Calculated properties

(NH4)2Co(SO4)2·6H2O (P21/c) | r²SCAN+U+rVV10 | energy of formation: -1.1 eV/atom
Ca2MgAu6 (#164) | DFT (r2SCAN) | energy of formation: -0.6 eV/atom
Cs(Cl2)(NO3)2 (#2) | DFT (r2SCAN) | energy of formation: -0.5 eV/atom
Cs3CaNp2O9 (#164) | DFT (r2SCAN) | energy of formation: -2.7 eV/atom